Calculated properties

Calculations on Na₂BaPbO₄ [I4̄2m, #121] with r2SCAN yield an ε_inf of 3.72, an ε_ionic of 9.67, a n of 1.93, a birefringence Δn of 0.001, a reflectance in the transparent region below the gap of 0.100 and an electronic contribution to the polarizability of 15.0 Å³ per formula unit.

Calculations on BaBiVO₅ [P1̄, #2] with HSE06 yield an ε_inf of 3.80, a n of 1.95, a birefringence Δn of 0.188, a reflectance in the transparent region below the gap of 0.104 and an electronic contribution to the polarizability of 15.9 Å³ per formula unit.

With r²SCAN and r²SCAN+rVV10, we obtain for SnGe₂F₈ [C2/m, #12] an ε_inf of 2.72, an ε_ionic of 13.0, a n of 1.65, a birefringence Δn of 0.114, a reflectance in the transparent region below the gap of 0.060 and an electronic contribution to the polarizability of 14.1 Å³ per formula unit.

With r2SCAN, we obtain for SrCa(O₂)₂ [C2, #5] an ε_inf of 3.14, an ε_ionic of 5.23, a n of 1.77, a birefringence Δn of 0.172, a reflectance in the transparent region below the gap of 0.077 and an electronic contribution to the polarizability of 8.25 Å³ per formula unit.